* a-InGaZnO4 (cooling rate 3 K/ps), O atom (bonded to 2 Ga and 2 Zn; to 2 Ga and 1 Zn without the defect; 2.20 Å from the defect) at an O vacancy (charge 0; the missing O was bonded to 2 Ga and 1 Zn; nearest metals Zn at 1.4 Å, Ga at 1.6 Å, Ga at 2.6 Å, Ga at 3.2 Å and Zn at 3.5 Å): r²SCAN (remark: such values missed their lab check; a learned potential made the glass; the sign means little, as η is near 1) C_Q (e²qQ/h) of ¹⁷O 2.03 MHz, electric-field-gradient (EFG) asymmetry η 0.97